Calculated properties

rev-vdW-DF2 gives the band of the twist of CH2 bonded to two C (mixed with the rock of CH3 bonded to C; bend of CH bonded to two C and Ru; one mode per cell) at the reacting site before the step O-H* + O-Ru(EtCp)* → (O)2Ru* + EtCpH (earlier: Ru(EtCp)(dmpd) binds at O-H and loses dmpd as Hdmpd; dmpd = 2,4-dimethylpentadienyl) on amorphous SiO2 with 4.1 OH per nm² (1.5 nm² cell) (remark: not checked against measurements; one small patch, and a learned potential made the glass) an absolute IR intensity A per cell (E-field perpendicular to the surface) of 0.1 km/mol.